Calculated properties

* gaseous MnO, name: manganese monoxide: ωB97M-V//ωB97X-D3(BJ) (remark: not checked against measurements) vertical electron affinity 1.44 eV, adiabatic electron affinity 1.48 eV, anion vertical detachment energy 1.51 eV
* gaseous PtI, name: platinum monoiodide: CCSD(T)//ωB97X-D3(BJ) (remark: not checked against measurements; includes a large, rough spin-orbit shift; probably a little low, as the bonds to iodine come out too short) vertical electron affinity 2.40 eV, anion vertical detachment energy 2.43 eV
* gaseous MnF2, name: manganese difluoride: CCSD(T)//ωB97X-D3(BJ) (remark: not checked against measurements; spin-contaminated) vertical electron affinity 0.99 eV, adiabatic electron affinity 1.00 eV, anion vertical detachment energy 1.05 eV
* gaseous SnClI3, name: chlorotriiodotin: r2SCAN-D4//ωB97X-D3(BJ) (remark: not checked against measurements; probably a little low, as the bonds to iodine come out too short) vertical electron affinity 1.81 eV, anion vertical detachment energy 3.18 eV
* gaseous MnS, name: manganese monosulfide: ωB97M-V//ωB97X-D3(BJ) (remark: not checked against measurements) vertical electron affinity 1.68 eV
* gaseous NiI2, name: nickel diiodide: r2SCAN-D4//ωB97X-D3(BJ) (remark: not checked against measurements; not a one-electron transition, so may not be a spectrum's first strong band; probably a little low, as the bonds to iodine come out too short) vertical electron affinity 2.84 eV, anion vertical detachment energy 2.92 eV
* gaseous SnClI2, name: chlorodiiodotin: ωB97M-V//ωB97X-D3(BJ) (remark: not checked against measurements; probably a little low, as the bonds to iodine come out too short) vertical electron affinity 3.19 eV, anion vertical detachment energy 4.18 eV
* gaseous Ni(CO)3, name: tricarbonylnickel: ωB97M-V//ωB97X-D3(BJ) (remark: not checked against measurements) vertical electron affinity 0.73 eV, adiabatic electron affinity 0.89 eV, anion vertical detachment energy 1.02 eV
* gaseous SeI2, name: selenium diiodide: PBE0-D3(BJ)//ωB97X-D3(BJ) (remark: not checked against measurements; probably a little low, as the bonds to iodine come out too short) vertical electron affinity 1.51 eV, anion vertical detachment energy 3.29 eV
* gaseous WF, name: tungsten monofluoride: CCSD(T)//ωB97X-D3(BJ) (remark: not checked against measurements) vertical electron affinity 1.33 eV, adiabatic electron affinity 1.34 eV, anion vertical detachment energy 1.38 eV
* gaseous BBr3, name: boron tribromide: PBE0-D3(BJ)//ωB97X-D3(BJ) (remark: not checked against measurements) vertical electron affinity 0.42 eV, adiabatic electron affinity 0.96 eV, anion vertical detachment energy 2.00 eV
* gaseous Mo(CO)2(N2), name: dicarbonyl(dinitrogen)molybdenum: r2SCAN-D4//ωB97X-D3(BJ) (remark: not checked against measurements) vertical electron affinity 1.26 eV, adiabatic electron affinity 1.33 eV, anion vertical detachment energy 1.32 eV
* gaseous NbI2, name: niobium diiodide: ωB97M-V//ωB97X-D3(BJ) (remark: not checked against measurements; probably a little low, as the bonds to iodine come out too short) vertical electron affinity 1.79 eV, anion vertical detachment energy 2.10 eV
* gaseous FeCl2(CO)2, name: dicarbonyldichloroiron: B2GP-PLYP-D3(BJ)//ωB97X-D3(BJ) (remark: not checked against measurements; spin-contaminated) vertical electron affinity 1.34 eV, adiabatic electron affinity 2.61 eV, anion vertical detachment energy 3.21 eV
* gaseous TiCl3(NH3), name: amminetrichlorotitanium: ωB97M-V//ωB97X-D3(BJ) (remark: not checked against measurements) vertical electron affinity 0.92 eV, adiabatic electron affinity 1.56 eV, anion vertical detachment energy 2.07 eV
* gaseous IrF6, name: iridium hexafluoride: ωB97M-V//ωB97X-D3(BJ) (remark: not checked against measurements; far from the other functionals; includes a large, rough spin-orbit shift) vertical electron affinity 5.74 eV, anion vertical detachment energy 6.36 eV
* gaseous NbI3, name: niobium triiodide: B2GP-PLYP-D3(BJ)//ωB97X-D3(BJ) (remark: not checked against measurements; probably a little low, as the bonds to iodine come out too short) vertical electron affinity 2.12 eV, anion vertical detachment energy 2.51 eV
* gaseous SnHI2, name: hydridodiiodotin: r2SCAN-D4//ωB97X-D3(BJ) (remark: not checked against measurements; probably a little low, as the bonds to iodine come out too short) vertical electron affinity 2.42 eV, anion vertical detachment energy 3.40 eV
* gaseous RuO, name: ruthenium monoxide: ωB97M-V//ωB97X-D3(BJ) (remark: not checked against measurements) vertical electron affinity 1.31 eV, adiabatic electron affinity 1.32 eV, anion vertical detachment energy 1.32 eV
* gaseous YH2, name: yttrium dihydride: CCSD(T)//ωB97X-D3(BJ) (remark: not checked against measurements; spin-contaminated) vertical electron affinity 0.98 eV, adiabatic electron affinity 1.05 eV, anion vertical detachment energy 1.06 eV
* gaseous SiHF, name: fluorosilylene: B2GP-PLYP-D3(BJ)//ωB97X-D3(BJ) (remark: not checked against measurements) vertical electron affinity 0.59 eV, anion vertical detachment energy 0.76 eV
* gaseous AlH2I, name: dihydridoiodoaluminium: B2GP-PLYP-D3(BJ)//ωB97X-D3(BJ) (remark: not checked against measurements) vertical electron affinity 0.21 eV, adiabatic electron affinity 0.81 eV, anion vertical detachment energy 1.67 eV
* gaseous CuBr, name: copper monobromide: ωB97M-V//ωB97X-D3(BJ) (remark: not checked against measurements) vertical electron affinity 1.25 eV, adiabatic electron affinity 1.31 eV, anion vertical detachment energy 1.44 eV
* gaseous Mo(CO)3, name: tricarbonylmolybdenum: B2GP-PLYP-D3(BJ)//ωB97X-D3(BJ) (remark: not checked against measurements) vertical electron affinity 1.24 eV, adiabatic electron affinity 1.33 eV, anion vertical detachment energy 1.32 eV
* gaseous Ni(N2), name: (dinitrogen)nickel: PBE0-D3(BJ)//ωB97X-D3(BJ) (remark: not checked against measurements; the double hybrid and the other functionals disagree) vertical electron affinity 0.67 eV, adiabatic electron affinity (the anion is in loosely held pieces) 0.75 eV
* gaseous MnI, name: manganese monoiodide: B2GP-PLYP-D3(BJ)//ωB97X-D3(BJ) (remark: not checked against measurements; probably a little low, as the bonds to iodine come out too short) vertical electron affinity 1.35 eV, anion vertical detachment energy 1.72 eV
* gaseous TaO2I, name: iododioxotantalum: ωB97M-V//ωB97X-D3(BJ) (remark: not checked against measurements; probably a little low, as the bonds to iodine come out too short) vertical electron affinity 2.63 eV, anion vertical detachment energy 2.98 eV
* gaseous Rh(N2), name: (dinitrogen)rhodium: ωB97M-V//ωB97X-D3(BJ) (remark: not checked against measurements; unsure, as CCSD(T) disagrees; spin-contaminated) vertical electron affinity 0.33 eV
* gaseous IrCl, name: iridium monochloride: r2SCAN-D4//ωB97X-D3(BJ) (remark: not checked against measurements; includes a large, rough spin-orbit shift) vertical electron affinity 1.77 eV
* gaseous Mo(CO)4(CNMe), name: tetracarbonyl(methyl isocyanide)molybdenum: ωB97M-V//ωB97X-D3(BJ) (remark: not checked against measurements) vertical electron affinity 1.03 eV, adiabatic electron affinity 1.27 eV, anion vertical detachment energy 1.80 eV
* gaseous Ni(CO)3(OH2), name: aquatricarbonylnickel: r2SCAN-D4//ωB97X-D3(BJ) (remark: not checked against measurements) vertical electron affinity 0.58 eV, adiabatic electron affinity (the anion is in loosely held pieces) 1.49 eV, anion vertical detachment energy (the anion is in loosely held pieces) 1.83 eV
* gaseous Fe(CO)4, name: tetracarbonyliron: B2GP-PLYP-D3(BJ)//ωB97X-D3(BJ) (remark: not checked against measurements; the double hybrid and the other functionals disagree; a ground state's spin is unsure; spin-contaminated) vertical electron affinity 0.61 eV